crystal	symmetry	case	theory	remark	result
La-Pd compound La3Pd4	R-3, No. 148	r2SCAN structure	r²SCAN + Boltzmann transport with a constant mean free path	this method missed its lab check; the mean Hall coefficient's sign depends on the scattering that is assumed; the bands' parts of the mean Hall coefficient nearly cancel, so unequal scattering could change even its sign; so anisotropic that a polycrystal's value can lie far from the mean	weak-field ordinary Hall coefficient at 295 K with the magnetic field along the a axis -1.55 ×10⁻¹⁰ m³/C; normal Hall coefficient at 295 K in a weak magnetic field parallel to c (negative for n-type conduction) 0.510 ×10⁻¹⁰ m³/C; direction-averaged ordinary low-field Hall coefficient R_H at 295 K (negative for electrons) -0.866 ×10⁻¹⁰ m³/C
A15 Nb3Rh	-	r2SCAN structure	LAK + Boltzmann transport with a constant relaxation time	the same calculation in r2SCAN missed its lab check on Hall coefficients for a constant mean free path	initial slope dρ_H/dB of the ordinary Hall resistivity at 295 K (negative if electron-like) 0.177 ×10⁻¹⁰ m³/C
Li-Pd compound Li3Pd	Fm-3m, No. 225	r2SCAN structure	HSE06 + Boltzmann transport with a constant relaxation time	the same calculation in r2SCAN missed its lab check on Hall coefficients for a constant mean free path	initial slope dρ_H/dB of the ordinary Hall resistivity at 295 K (negative if electron-like) 0.457 ×10⁻¹⁰ m³/C
alpha-ThSi2-type calcium disilicide	-	r2SCAN structure	r²SCAN + Boltzmann transport with a constant mean free path	this method missed its lab check; the bands' parts of the mean Hall coefficient nearly cancel, so unequal scattering could change even its sign	weak-field ordinary Hall coefficient at 295 K with the magnetic field along the a axis 1.40 ×10⁻¹⁰ m³/C; normal Hall coefficient at 295 K in a weak magnetic field parallel to c (negative for n-type conduction) 0.927 ×10⁻¹⁰ m³/C; direction-averaged ordinary low-field Hall coefficient R_H at 295 K (negative for electrons) 1.24 ×10⁻¹⁰ m³/C
ThSi2-type yttrium disilicide	-	r2SCAN structure	HSE06 + Boltzmann transport with a constant relaxation time	the same calculation in r2SCAN missed its lab check on Hall coefficients for a constant mean free path	weak-field ordinary Hall coefficient at 295 K with the magnetic field along the a axis 0.205 ×10⁻¹⁰ m³/C; normal Hall coefficient at 295 K in a weak magnetic field parallel to c (negative for n-type conduction) -3.84 ×10⁻¹⁰ m³/C; direction-averaged ordinary low-field Hall coefficient R_H at 295 K (negative for electrons) -1.14 ×10⁻¹⁰ m³/C
zirconium nickel phosphide Zr2NiP2	P6_3/mmc, No. 194	r2SCAN structure	LAK + Boltzmann transport with a constant mean free path	the same calculation in r2SCAN missed its lab check	weak-field ordinary Hall coefficient at 295 K with the magnetic field along the a axis -12.1 ×10⁻¹⁰ m³/C; normal Hall coefficient at 295 K in a weak magnetic field parallel to c (negative for n-type conduction) -18.3 ×10⁻¹⁰ m³/C; direction-averaged ordinary low-field Hall coefficient R_H at 295 K (negative for electrons) -14.2 ×10⁻¹⁰ m³/C
Ni-Nb-Sn compound Ni2NbSn	Fm-3m, No. 225	r2SCAN structure	r²SCAN+SOC + Boltzmann transport with a constant relaxation time	the same calculation in r2SCAN missed its lab check on Hall coefficients for a constant mean free path; the lattice has imaginary phonons at 295 K in one or more functionals	initial slope dρ_H/dB of the ordinary Hall resistivity at 295 K (negative if electron-like) -2.86 ×10⁻¹⁰ m³/C
Rh-Hg compound RhHg2	P4/mmm, No. 123	r2SCAN structure	r²SCAN + Boltzmann transport with a constant mean free path	this method missed its lab check; a component's sign depends on the scattering that is assumed	weak-field ordinary Hall coefficient at 295 K with the magnetic field along the a axis -2.77 ×10⁻¹⁰ m³/C; normal Hall coefficient at 295 K in a weak magnetic field parallel to c (negative for n-type conduction) 0.559 ×10⁻¹⁰ m³/C; direction-averaged ordinary low-field Hall coefficient R_H at 295 K (negative for electrons) -1.66 ×10⁻¹⁰ m³/C
Ga	Cmce	r2SCAN structure, axes a < c < b	r²SCAN + Boltzmann transport with a constant mean free path	this method missed its lab check; a component's sign depends on the scattering that is assumed; the bands' parts of the mean Hall coefficient nearly cancel, so unequal scattering could change even its sign; so anisotropic that a polycrystal's value can lie far from the mean	weak-field ordinary Hall coefficient at 295 K with the magnetic field along the a axis -0.725 ×10⁻¹⁰ m³/C; ordinary Hall effect (OHE) coefficient in a weak b-axis magnetic field at 295 K (negative for electrons) 2.20 ×10⁻¹⁰ m³/C; normal Hall coefficient at 295 K in a weak magnetic field parallel to c (negative for n-type conduction) -3.05 ×10⁻¹⁰ m³/C; direction-averaged ordinary low-field Hall coefficient R_H at 295 K (negative for electrons) -0.525 ×10⁻¹⁰ m³/C
Chevrel-type CdMo6Se8	-	r2SCAN structure	r²SCAN + Boltzmann transport with a constant mean free path	this method missed its lab check; the bands' parts of the mean Hall coefficient nearly cancel, so unequal scattering could change even its sign	weak-field ordinary Hall coefficient at 295 K with the magnetic field along the a axis 6.96 ×10⁻¹⁰ m³/C; normal Hall coefficient at 295 K in a weak magnetic field parallel to c (negative for n-type conduction) 6.49 ×10⁻¹⁰ m³/C; direction-averaged ordinary low-field Hall coefficient R_H at 295 K (negative for electrons) 6.80 ×10⁻¹⁰ m³/C
LuSi (lutetium monosilicide)	Cmcm, No. 63	r2SCAN structure, axes c < a < b	r²SCAN + Boltzmann transport with a constant mean free path	this method missed its lab check; so anisotropic that a polycrystal's value can lie far from the mean	weak-field ordinary Hall coefficient at 295 K with the magnetic field along the a axis 0.196 ×10⁻¹⁰ m³/C; ordinary Hall effect (OHE) coefficient in a weak b-axis magnetic field at 295 K (negative for electrons) 0.426 ×10⁻¹⁰ m³/C; normal Hall coefficient at 295 K in a weak magnetic field parallel to c (negative for n-type conduction) 1.17 ×10⁻¹⁰ m³/C; direction-averaged ordinary low-field Hall coefficient R_H at 295 K (negative for electrons) 0.598 ×10⁻¹⁰ m³/C
A15 Mo3Ga	Pm-3n, No. 223	r2SCAN structure	r²SCAN+SOC + Boltzmann transport with a constant relaxation time	the same calculation in r2SCAN missed its lab check on Hall coefficients for a constant mean free path	initial slope dρ_H/dB of the ordinary Hall resistivity at 295 K (negative if electron-like) -0.877 ×10⁻¹⁰ m³/C
Ca-Hg-Sn compound CaHgSn	P6_3mc, No. 186	r2SCAN structure	r²SCAN+SOC + Boltzmann transport with a constant mean free path	the same calculation in r2SCAN missed its lab check; a component's sign depends on the scattering that is assumed; so anisotropic that a polycrystal's value can lie far from the mean	weak-field ordinary Hall coefficient at 295 K with the magnetic field along the a axis -81.0 ×10⁻¹⁰ m³/C; normal Hall coefficient at 295 K in a weak magnetic field parallel to c (negative for n-type conduction) -84.0 ×10⁻¹⁰ m³/C; direction-averaged ordinary low-field Hall coefficient R_H at 295 K (negative for electrons) -82.0 ×10⁻¹⁰ m³/C
lithium antimonide Li2Sb	P-62c, No. 190	r2SCAN structure	r²SCAN+SOC + Boltzmann transport with a constant relaxation time	the same calculation in r2SCAN missed its lab check on Hall coefficients for a constant mean free path; a component's sign depends on the scattering that is assumed; may not be converged; so anisotropic that a polycrystal's value can lie far from the mean	weak-field ordinary Hall coefficient at 295 K with the magnetic field along the a axis 8.05 ×10⁻¹⁰ m³/C; normal Hall coefficient at 295 K in a weak magnetic field parallel to c (negative for n-type conduction) 193 ×10⁻¹⁰ m³/C; direction-averaged ordinary low-field Hall coefficient R_H at 295 K (negative for electrons) 69.8 ×10⁻¹⁰ m³/C
θ-dinickel silicide	-	r2SCAN structure	LAK + Boltzmann transport with a constant relaxation time	the same calculation in r2SCAN missed its lab check on Hall coefficients for a constant mean free path; the lattice has imaginary phonons at 295 K in one or more functionals	weak-field ordinary Hall coefficient at 295 K with the magnetic field along the a axis 0.378 ×10⁻¹⁰ m³/C; normal Hall coefficient at 295 K in a weak magnetic field parallel to c (negative for n-type conduction) 2.03 ×10⁻¹⁰ m³/C; direction-averaged ordinary low-field Hall coefficient R_H at 295 K (negative for electrons) 0.928 ×10⁻¹⁰ m³/C
Ba	Im-3m	-	r²SCAN + Boltzmann transport with electron-phonon scattering	this method missed its lab check on Hall coefficients for a constant mean free path; the structure isn't fully relaxed	initial slope dρ_H/dB of the ordinary Hall resistivity at 295 K (negative if electron-like) 12.9 ×10⁻¹⁰ m³/C; lattice-scattering-limited Hall mobility at 295 K 53 cm²/(V s)